Sc substituting for one Si atom at a depth of 4.4 Å in Si-terminated tetragonal MoSi₂(112) was studied in RPBE on rescaled rev-vdW-DF2 geometries (remark: the same calculation in rev-vdW-DF2 missed its lab check on pure metals), where its substitution energy of Sc for Si relative to bulk Sc and bulk Si equals 0.98 eV.

the gas-phase oxidative addition Ir(EtCp)(CO) + SiH2Cl2 → Ir(SiH2Cl)(EtCp)Cl(CO) was studied in ωB97X-D3(BJ), where its Si···Cl distance for the cleaved bond in the product equals 2.95 Å, its Mayer bond order of the broken Si-Cl bond in the product equals 0.11, its length of the newly formed Ir–Si bond in the product equals 2.34 Å, its Mayer bond order of the new Ir-Si bond in the product equals 0.84, its length of the newly formed Ir–Cl bond in the product equals 2.35 Å and its Mayer bond order of the new Ir-Cl bond in the product equals 0.74.

Within PBEsol on HSE06 geometries, an O vacancy with added Cl (charge 0; spin moment 1 μB; 0.6 Å into the orthorhombic Hf0.5Zr0.5O2 from the interface; nearest its centre are Cl at 0.0 Å, Zr at 2.4 Å and Hf at 2.5 Å) in a stack of amorphous SiO₂ with an orthorhombic Hf₀.₅Zr₀.₅O₂(100) overlayer (remark: atoms' shifts narrowly missed their lab check; one small model of the interface; the alloy is an ordered stand-in) is found to have an initial-state Si 2p XPS shift produced by the defect at a single atomic site 2.8 Å from its center of 0.18 eV, an initial-state Hf 4f XPS shift produced by the defect at a single atomic site 2.8 Å from its center of 0.24 eV, an initial-state Si 2p XPS shift produced by the defect at a single atomic site 2.9 Å from its center of 0.20 eV, a defect-induced O 1s XPS binding energy shift in the initial-state approximation for the one atom of the lower-valued of 2 types located 2.9 Å from the center of the defect of -0.12 eV, a mean defect-induced chemical shift of the oxygen 1s binding energy (initial state, 2 atoms, higher-valued of 2 environments at 2.9 Å from the defect centre) of 0.10 eV and an initial-state O 1s XPS shift produced by the defect at a single atomic site 3.0 Å from its center of 0.13 eV.

Within PBEsol, Si-site Sn at the coincidence heterointerface of CoSi₂(111) (Si termination) with Si₃N₄(0001) (β phase) (one solute per 0.49 nm² of interface, lattice-matched at 4:1 surface cells with a 0° twist, mismatch strain of -1.2% and -1.2% taken up by Si₃N₄) (remark: not checked against measurements; an idealized interface, with no sites tried inside the Si3N4; depends on the coverage, as the cell is narrow) is found to have a solute segregation energy to the energetically preferred site from a substitutional site in bulk CoSi₂ (negative if bound) of -0.12 eV.

Within HSE06 on r²SCAN geometries, a Ga atom (bonded to 4 O; 3.02 Å from the defect) at interstitial H (charge -1; as a hydroxyl; nearest metals Ga at 2.4 Å, Ga at 2.5 Å, Zn at 2.8 Å, Ga at 2.9 Å and Ga at 3.0 Å) in a-GaZnO (Ga:Zn = 5:1) (remark: such values missed their lab check; a learned potential made the glass; metals trap two of the electrons; includes a lasting rearrangement of the glass) is found to have a C_Q (e²qQ/h) of ⁷¹Ga of 15.5 MHz.

Within r²SCAN + one-dimensional multiphonon theory with HSE06 coupling, a pair made of C at the O position and a vacancy on the O sublattice in β-Ga₂O₃ (O sites: CN = 3 to Ga, d_avg = 1.91 Å, and CN = 4 to Ga, d_avg = 2.01 Å, M = 1 μB (q = -1), 0 μB (q = -2), metastable at q = -2) (remark: one charge is never the lowest (negative U); such values missed their lab check badly, and real capture can be far faster) is found to have an electron capture cross section by direct multiphonon emission at 300 K for the defect in charge state -1 of 6.5e-19 cm².

an N vacancy with added Cl near the interface of SiO2 on GaN(1-100) (0.5 Å into the GaN from interface 1) was studied in HSE06 (remark: one site in one model; its depth differs with its charge), where its net spin magnetic moment in charge state 0 equals 0.00 Bohr magnetons, its d(Cl–Si), shortest bond of the Cl atom, q = 0 equals 2.120 Å and its net atomic charge on the Cl atom from IAO population analysis, charge state 0 equals -0.11 e.

Within DD-r²SCAN + one-dimensional multiphonon theory with HSE06 coupling, C at the Al position in alpha-Al₂O₃ (μ_tot(q = -2) = 1 μB, μ_tot(q = -3) = 2 μB) (remark: one charge is never the lowest (negative U); the spin is unsure; such values missed their lab check badly, and real capture can be far faster) is found to have an electron capture cross section by direct multiphonon emission at 300 K for the defect in charge state -2 of 1.6e-21 cm².

Within ωB97M-V//ωB97X-D3(BJ), the reactant complex of the gas-phase ligand exchange Ta(CH3)3Cl2 + AlCl3 → Ta(CH3)2Cl3 + Al(CH3)Cl2 (singlet) (remark: not checked against measurements) is found to have an enthalpy minus the summed enthalpies of the isolated reactants, all at 298 K of -74.7 kJ mol⁻¹.

Within optB88-vdW//rev-vdW-DF2, dissociation of adsorbed C₂H₄ into 2 adsorbed CH₂ on the Al/Ru-terminated RuAl(110) surface (remark: the same calculation in rev-vdW-DF2 missed its lab check) is found to have an E_a from the adsorbed reactant of 1.29 eV and a TS energy vs. gas-phase reactant of 0.03 eV.

Within optB88-vdW//rev-vdW-DF2, the reaction Pt(CH3)3(Cp)* → Pt(CH3)3* + (Cp)* on Si-terminated PtSi(011) (axes b < a < c) precovered with 5.7 Cl per nm² (1.58 nm² cell) (remark: the same calculation in rev-vdW-DF2 missed its lab check on clean surfaces' barriers; the surface itself rearranges; the layer rearranges into a higher form than its reference, and a lower one may exist; DFT didn't follow the whole path) is found to have an E_a from the adsorbed reactant of 0.96 eV and a TS energy vs. gas-phase reactant of 0.36 eV.

near-interface O vacancy in GeO₂/Ge(111) (a-GeO₂, 3.0 Å from interface 1, 2-Ge-bonded site, E_F at Ge VBM, chemical potential from the O₂ molecule) was studied in HISS (remark: one site in one model; not checked against measurements), where its formation energy, charge state +1 equals 5.26 eV and its formation energy, charge state 0 equals 3.42 eV.

Within RPBE on rescaled PBEsol geometries, the (110) surface of Ir (Fm3̄m, no. 225) (without surface reconstruction) (remark: not checked against measurements) is found to have a vacuum work function of 4.78 eV. As measured, Ir (fcc, Fm-3m) has a work function of 5.42 eV (single crystal, (110) face, field emission retarding potential).

Within r²SCAN+rVV10, the band of the antisymmetric Si-B stretch of BH2 bonded to two Si (mixed with the motion of the slab's own bonds; one mode per cell) at the reacting site after the step B2H6(g) → BH3* + BH3(g) (at the two atoms of one dimer (bare Si and bare Si)) on otherwise H-saturated 2×1 Si₀.₂₅Ge₀.₇₅(001) surface (2.5 nm² surface cell) (remark: not checked against measurements; the product may have lower forms) is found to have an IR intensity per cell with the field normal to the surface of 0.0 km/mol.

Within r²SCAN+rVV10, antipolar orthorhombic (Pbca) Hf0.75Zr0.25O2 with Ca on 6.25% of the cation sites and compensating vacancies on 3.12% of the O sites (stress-free, one quasi-random Hf23Zr7Ca2O62 cell) is found to have an effective coordination of O atoms of 3.4 and a mean interatomic distance from O to its bonded neighbors of 2.133 Å.

CH3C(CH2)NH2 adsorbed on Al-terminated NiAl(100) was studied in rev-vdW-DF2 (remark: this method missed its lab check on binding energies), where its free energy of adsorption with harmonic vibrational contributions at 200 °C and 10 Pa equals -1.15 eV, its free energy of adsorption with harmonic vibrational contributions at 300 °C and 10 Pa equals -0.85 eV and its free energy of adsorption with harmonic vibrational contributions at 400 °C and 10 Pa equals -0.56 eV.

Within DD-r²SCAN, a Sn-vacancy complex in diamond (C) (ground-state structure at each charge state q) is found to have a relaxation volume (charge state -2, electron reservoir at the VBM) of 11.4 Å³, a relaxation volume at charge -2, Fermi level at the bottom of the conduction band of 9.7 Å³, a sensitivity of the defect formation energy to biaxial tensile strain in the (001) plane, charge state -2, electron chemical potential at the VBM of -596 meV/%, a minimum ∂E_form/∂ε over orientations, uniaxial tension along [110] with lateral relaxation, charge state -2, Fermi level at E_v of -455 meV/% and a max ∂E_form/∂ε for [110] uniaxial stress, tension positive, maximum taken over orientations, charge state q = -2, ε_F = VBM of -135 meV/%.

SiH₃CH₃ adsorbed on the Si-terminated (110) face of Mo₃Si after preadsorption of 7.4 CH₃ species per nm² (supercell area of 1.35 nm²) was studied in rev-vdW-DF2 (remark: the layer rearranges into a higher form than its reference, and a lower one may exist; the layer has a lower arrangement that the search missed), where its nearest-neighbor distance from adsorbate Si to surface Si equals 2.43 Å, its minimum adsorbate–surface Si–Mo distance equals 2.46 Å, its minimum adsorbate–surface H–Mo distance equals 1.79 Å, its minimum adsorbate–surface H–Si distance equals 1.68 Å, its C–H bond distance in the adsorbate equals 1.10 Å and its C–Si bond distance in the adsorbate equals 1.88 Å.

Bi at the Y position in C-type Y₂O₃ (6-fold O-coordinated Y site, mean distance 2.28 Å, total magnetic moment 1 μB for q = -3 and 0 μB for q = -4) was studied in r2SCAN (remark: one charge is never the lowest (negative U); it has rearranged away from the named sites; the same atoms are lower as another defect; the host also self-traps holes; such energies were too low in their lab check), where its vertical emission energy for recombination of a valence band hole with the defect in charge state -4 equals 3.48 eV.

the second transition state in the aqueous cleavage of the Si-O bond of Si-OH at a bridgehead of the cage Si(OSiH2O)3SiH (a cluster model of SiO2) by H3PO4 (3 further explicit waters, etchant at 1 mol/L, associative path; at this point: H transfer) was studied in B3LYP-D4/C-PCM, where its Si–O(leaving group) distance equals 1.696 Å and its magnitude of the imaginary frequency ν‡ equals 493 1/cm.

Within HSE06, a pair made of Mg at the Si position and P at the Si position in 4H-SiC (4H polytype, charge +1, spin 1, on the quasi-cubic site of Si and the quasi-cubic site of Si, about C1 symmetry, nucleus: Si with 4 C at 1.85 to 1.89 Å, 3.77 Å from the atom with the most spin) (remark: the isotropic part lacks core polarization) is found to have an isotropic part of the ²⁹Si hyperfine tensor of 14.8 MHz and an anisotropic part b of the silicon-29 hyperfine interaction (where A∥ = a + 2b) of 0.26 MHz.

wurtzite GaN with substitutional Mg on 18.8% of cations, charge-compensated by N vacancies on 6.25% of the N sublattice (stress-free, single Ga₃₉Mg₉N₄₅ special quasirandom structure, collective polarization reversal through the hexagonal-BN-like intermediate) was studied in PBEsol (remark: not checked against measurements; a structure has almost no gap, so the k-mesh may be too coarse), where its polarisation switching barrier equals 302.1 meV per formula unit and its E_reversed − E_initial (dopants fixed in place) equals 4.5 meV per formula unit.

an oxygen vacancy with N added, close to the interface between SiO₂ and Si(001) (model 3) (a-SiO₂ side of interface 1, d = 1.8 Å) was studied in r2SCAN (remark: one site in one model; includes a wider rearrangement of the stack; its depth differs with its charge; not checked against measurements), where its N binding energy with respect to the isolated atom, Fermi energy at the valence-band edge of Si (positive if binding is favourable) equals 6.80 eV.

the reaction Ti(CH3)Cl3* → TiCl3* + CH3* on Al-terminated Al3Ti(110) precovered with 17.1 H per nm² (1.4 nm² cell) was studied in harmonic transition-state theory on r²SCAN+rVV10//rev-vdW-DF2 (remark: the same calculation in rev-vdW-DF2 missed its lab check on clean surfaces' barriers; the saddle has no imaginary mode on a rigid slab; the layer rearranges into a higher form than its reference, and a lower one may exist; the search may have missed a lower arrangement of the layer; may be too fast, as any rise to the separated fragments isn't counted), where its log10 of the forward rate coefficient in s⁻¹ at 200 °C equals 11.7, its log10 of the forward rate coefficient in s⁻¹ at 300 °C equals 11.7 and its log10 of the forward rate coefficient in s⁻¹ at 400 °C equals 11.8.

Ta on Hf's site next to interstitial H in monoclinic HfO2 (P21/c) (net spin 0 μB at charge 0 and 1 μB at charge -1) was studied in HSE06 + one-dimensional multiphonon theory (remark: near or past the s-wave limit, so it only shows fast capture; such values missed their lab check badly, and real capture can be far faster), where its electron capture cross section by direct multiphonon emission at 300 K for the defect in charge state 0 equals 2.2e-14 cm², its electron capture cross section by direct multiphonon emission at 150 K for the defect in charge state 0 equals 3.5e-14 cm², its electron capture cross section by direct multiphonon emission at 450 K for the defect in charge state 0 equals 1.6e-14 cm², its electron trapping coefficient at 300 K via direct multiphonon emission, trap charge state 0 prior to capture equals 2.1e-07 cm³/s and its thermal activation energy of σ_n near 300 K, electron capture at q = 0 equals -0.02 eV.

Zn on Sn's site in rutile SnO2 (P42/mnm) (net spin 2 μB at charge 0 and 1 μB at charge -1) was studied in DD-r²SCAN (remark: the same atoms are lower as another defect; the carrier changes its orbital on the way; such barriers missed their lab check, and real ones can be far lower), where its classical activation energy for electron capture at charge 0, from the CC diagram equals 0.16 eV, its Marcus electron-capture barrier, q = 0 equals 0.19 eV and its ΔE_b for h⁺ capture (Marcus), initial charge state -1 equals 0.03 eV.

Within r²SCAN+rVV10 with HSE06 band edges, Se at the Te position in Bi₃SbTe₆ (R3̄m, no. 166) (ordered alloy, 3a site coordinated by 6 Bi at an average distance of 3.26 Å, under the growth conditions most favorable for this defect, Δμ_Se = -0.37 eV and Δμ_Te = 0 eV relative to the elemental phases) (remark: the defect may not keep this charge in a larger cell; not checked against measurements) is found to have a formation energy at the VBM for charge state -2 of 2.24 eV.

an isolated TiO₂(101) slab of 6 cation layers cleaved from bulk anatase (I41/amd) (unpassivated slab, 2×1 in-plane supercell, 2 Sm in place of Ti and 1 missing O per 39 Å², dopants in the second cation plane) was studied in r²SCAN+rVV10 (remark: not checked against measurements), where its avg. effective CN of Sm equals 5.6, its average Sm–ligand distance in the first coordination shell equals 2.316 Å, its average Bader effective charge of Sm equals 2.18 e, its minimum Sm–Sm separation equals 3.61 Å, its minimum Sm–oxygen vacancy separation equals 0.64 Å and its bond-vector change averaged over bonds far from the dopants equals 0.04 Å.

Within HSE06 on r²SCAN+rVV10 geometries, 2L MgCl₂ with antiparallel AbC-AcB stacking order (stacking sequence read from the bottom up, capital letters denote anions) (remark: not checked against measurements) is found to have a V_top − V_bottom (mean electrostatic potential at each layer's atoms) of -9.6 mV.

ferroelectric orthorhombic (Pca2_1) Hf₀.₅Zr₀.₅O₂(111) sandwiched between short-circuited Pt(111) electrodes (6 cation planes thick, ordered alloy, fcc Pt strained to fit the film, abrupt single-domain model, polarization counted from cubic fluorite, with 1/2 O removed for each outermost cation at its top interface, at the bottom electrode) was studied in r²SCAN+rVV10 (remark: this method missed its lab check; an electrode reconstructed; includes any change in the interface's bonding), where its change in electron Schottky barrier height on polarization reversal (P away from minus toward the electrode) equals 0.07 eV and its effective electrode screening length (λ_eff) equals 0.010 Å.

An N atom (bonded to 5 Ta of the surface) of reacted NO (split into N (on Ta) and O (on Ta)) on pristine tantalum (110) substrate (coverage 0.81 × 10¹⁴ cm⁻²) was studied in r²SCAN ΔSCF on r²SCAN+rVV10 geometries (remark: other products may be lower), where its N 1s core-level binding energy relative to E_F (calibrated against one experimental peak) equals 397.10 eV.

Y on Hf's site next to interstitial H in HfSiO4 (I41/amd) (charge -1, spin 1/2, about C1 symmetry, nucleus: Hf with 8 O at 2.09 to 2.33 Å, 4.07 Å from the atom with the most spin) was studied in DD-PBE0 on HSE06 geometries (remark: this charge is never the stable one), where its N↑ − N↓ in the atom's Voronoi cell equals 0.010 electrons.